## tetragonal Nb2TaO6 (P4_2/mnm), (102) surface plane
DFT (PBEsol) results
surface energy per unit area: 1.16 J/m2

## ZrNi6In2Ga4 (P6/mmm)
r2SCAN+rVV10 results
K_0: 154 GPa

## rhombohedral GaCu3La5Si4BrF (R-3m)
r2SCAN+rVV10 results
magnetization M: 0.00 μB/atom

## orthorhombic Ga18La12Cs5Ge10 (Pmm2)
r2SCAN+rVV10 results
ρ: 5.41 g/cm³
formation energy with respect to competing phases: 36 meV per atom
cohesive energy: 4.04 eV/atom
DOS(E_F): 0.29 per eV per atom

## monoclinic AlGa4BeIr6 (P2_1), (120) surface plane
r2SCAN meta-GGA results
surface energy per unit area: 2.01 J/m2

## AlVO3 (R-3)
r2SCAN meta-GGA results
enthalpy of formation: -2.95 eV/atom

## monoclinic BiSbO2S (P2_1/c)
r2SCAN+D4 results
magnetization M: 0.00 μB/atom

## monoclinic W3Ti8N12 (C2/m)
r2SCAN meta-GGA results
magnetization M: 0.00 μB/atom

## MgCdS2 (P-4m2), bands: hse06, direction: fastest, kelvin: 300, field: 100, length: 50
ensemble Monte Carlo (on r2SCAN's valleys corrected by HSE06) results
maximum of the electron velocity–field curve: 1.88 10⁷ cm/s
E-field to attain 90% of max. electron velocity: 87 kV/cm
field strength at which the electron drift velocity v_d peaks: 110 kV/cm
relative decrease in electron velocity between the peak-velocity field and twice that field: 32 %
drift velocity of electrons in an electric field of 100 kV/cm: 1.83 10⁷ cm/s
electron ⟨E⟩ at 100 kV/cm: 0.311 eV

## rhombohedral Pd2Nb3Se2S4 (R3m), treated as non-magnetic
r2SCAN meta-GGA results
enthalpy of formation: -0.95 eV/atom

## Ta3Al3C (Fd-3m), (111) surface
r2SCAN meta-GGA results
remark: on the Al side of (111), O next to Al and Ta, H to Ta
r2SCAN H2O* dissociation barrier: 0.33 eV
r²SCAN co-adsorption energy of adjacent H2O fragments: -3.23 eV
r2SCAN saddle-point energy for H2O dissociation: -0.48 eV

## perovskite ZrLaO2N
r2SCAN meta-GGA results
magnetization M: 0.00 μB/atom